At the DFT (r2SCAN) level, the (1 0 0) face of Ga2InN2As [Imm2] (5.2 Å thick film) shows an electron work function of 4.56 eV.
At the DFT (LDA) level, the (1 0 0) face of FeNbGe [Pnma] (12.5 Å thick film) shows an electron work function of 5.07 eV.
According to r²SCAN+SOC, the (1 1 0) face of InNb3 [P4/mmm] (12.0 Å thick film) has an electron work function of 4.65 eV.
At the DFT (r2SCAN) level, the (0 0 1) face of Zn3ScMg [Cmcm] (8.7 Å thick film) shows an electron work function of 4.26 eV.
At the hybrid DFT (HSE06) level, the (010) surface of Ba2PtSi [Amm2] (10.1 Å film) shows an electron work function of 2.61 eV.
At the DFT (r2SCAN) level, the (100) surface of Ti2C [Pnma] (19.8 Å film) shows an electron work function of 2.57 eV.
According to DFT (LDA), the (0001) face of Ir3Cr [P63/mmc] (8.5 Å thick film) has an electron work function of 5.72 eV.
At the hybrid DFT (HSE06) level, the (11-20) face of Al2NiTi [P3m1] (8.4 Å thick film) shows an electron work function of 3.52 eV.
At the MGGAC level, the (1 0 0) face of InAuPd4 [C2/m] (4.2 Å thick film) shows an electron work function of 4.43 eV.
At the DFT (LDA) level, a 2D sheet of Sn3TaS4Se4 [Pm] (number of layers: 3) shows an electron work function of 5.75 eV.
At the optB88-vdW level, the (0 0 1) face of Ag8AuPt2 [C2/m] (6.1 Å thick film) shows an electron work function of 4.86 eV.
At the r²SCAN+rVV10 level, the (1 1 0) face of NiCoZr2Sb2 [I-42d] (8.5 Å thick film) shows an electron work function of 4.19 eV.
At the HISS level, the (110) surface of Ti3Mo2Pt [P4/mmm] (8.9 Å film) shows an electron work function of 4.36 eV.
According to WC, the (11-20) face of WC-type HfS (10.1 Å thick film) has an electron work function of 3.73 eV.
At the DFT-PBEsol level, the (11-20) face of Cu2NiBa [R3m] (6.3 Å thick film) shows an electron work function of 3.19 eV.
According to HSE12s, a (10-10)-oriented film of GaY6As2 (roughly 14 angstroms thick, using the ordered phase's crystallographic axes, outermost yttrium atoms replaced by lutetium) has an electron work function of 2.96 eV.